Calculated properties

crystal, system, theory, remark, "avg. Ti Born effective charge (BEC, aa component) [e]", average Born effective charge of Ti along the b axis [e], mean Z*cc(Ti) [e], "avg. O Born effective charge (BEC, aa component) [e]", average Born effective charge of O along the b axis [e], mean Z*cc(O) [e]
1 Ti_Mg + 2 Li_Mg in 16-formula-unit rock-salt MgO, "most favorable arrangement found, cell and ions relaxed, space group I4/mmm, referred to pseudo-cubic axes a ≤ b ≤ c", PBEsol on r2SCAN+rVV10 geometries, not checked against measurements, 4.87, 4.70, 4.70, -2.08, -2.04, -2.04